Computed values

Crystal & Space group & System & Functional & Remark & Formation energy with Fermi level at valence band top (charge +2) [eV] & Formation energy with Fermi level at valence band top (charge 0) [eV] \\
\hline
As2Se3 & Pnma & Se vacancy, site 4c at 0.21 0.25 0.31, in the growth that favours it most & r2SCAN+rVV10 with HSE06 band edges & further charges may be stable; The perfect crystal gains by a distortion that a defect or a carrier set off in another calculation, so it is probably unstable at 0 K, and these numbers are for the undistorted form; From another starting structure this defect rearranged the whole cell, so a lower form exists, its energies are upper limits, and its levels may be wrong & -0.58 & 1.08 \\